formula & space group & functional & remark & total magnetic moment per atom [μB per atom] \\
\hline
tetragonal Rb$_{2}$CuPdCl$_{5}$ & P4/mmm, #123 & HSE06 & - & 0.0 \\
orthorhombic KCu$_{2}$NbS$_{4}$ & Ama2, #40 & r²SCAN & - & 0.0 \\
Ba2As3P4Br & P21/m & r2SCAN+rVV10 & - & 0.0 \\
CuSH & P-3m1 & HSE06+D3 & - & 0.0 \\
trigonal Na$_{3}$SrNiGe & P-3m1, #164 & r²SCAN & - & 0.0 \\
orthorhombic BaHo$_{2}$S$_{4}$ & Pnma, #62 & r2SCAN+rVV10 & 4f moments left out & 0.0 \\
tetragonal dipotassium pentafluoroaluminate & P4/mmm, #123 & r²SCAN & - & 0.0 \\
hexagonal Pt$_{2}$TlSb & P-6m2, #187 & r²SCAN & - & 0.0 \\
cubic PtCdSn & F-43m, #216 & PBE & - & 0.0 \\
monoclinic LiIn$_{3}$Bi & Cm, #8 & r2SCAN+rVV10 & - & 0.0 \\
Lu$_{2}$CdS$_{4}$ thiospinel & - & r2SCAN+rVV10 & - & 0.0 \\
Li4MnOF4 & P4/nmm & r2SCAN+U & - & 0.0 \\
GaTh3Se3 & Pm-3m & r2SCAN+rVV10 & - & 0.0 \\
tetragonal ScNbH$_{4}$ & P4/mmm, #123 & r²SCAN & - & 0.0 \\
monoclinic Cs$_{2}$Sn$_{3}$S$_{6}$ & C2/m, #12 & r²SCAN & - & 0.0 \\
tetragonal KIr$_{2}$As$_{2}$ & I4/mmm, #139 & r²SCAN & - & 0.0 \\
cubic Nb$_{6}$SnAs & Pm-3, #200 & r2SCAN+rVV10 & - & 0.0 \\
tetragonal CeRuPN & P4/nmm, #129 & r²SCAN & - & 0.0 \\
hexagonal CsHgSb & P6$_{3}$/mmc, #194 & r²SCAN & - & 0.0 \\
cubic lead dichloride & Fm-3m, #225 & r²SCAN & - & 0.0 \\
Mg2Ru2Al & I4/mmm & PBEsol & the magnetic order is undecided & 0.1 \\
perovskite sodium trifluorozincate & - & HSE06+D3 & - & 0.0 \\
monoclinic NaLaSnSe$_{4}$ & P2$_{1}$, #4 & r2SCAN+rVV10 & - & 0.0 \\
orthorhombic Na$_{2}$CuAlSb$_{2}$ & Ibam, #72 & r2SCAN+rVV10 & - & 0.0 \\